DFT results

Ag1 Al3 Ba1 (I4mm, tetragonal), neutral aluminum vacancy (V_Al) (4-fold site), cell size N_atoms = 25; v2-sregTM; density of states N(E) averaged over approximately EF ± 0.4 eV: 0.427 states/eV per atom
Ba3 N2 Ni1 O1 (P4/mmm, tetragonal), neutral oxygen vacancy (V_O), cell size N_atoms = 28; r2SCAN+rVV10 (remark: doubtful: the moment doesn't fit the electron count, so bands are partly filled on this k-mesh); M_tot per cell: 6.218 Bohr magnetons; maximum site-projected spin moment: 0.996 Bohr magnetons
SiN2 (Pa-3), Bi substituting for Si, 1 in 16; HSE06 hybrid DFT; lattice parameter a: 4.490 Å; ⟨d⟩ from the doped site to its 6 NNs: 2.177 Å; atomic volume change ΔΩ/Ω0: 4.736 %
Ga1 Pd2 Rh1 Sc4 (R-3m, rhombohedral); MACE-MPA-0 (machine-learned potential); K0: 96 GPa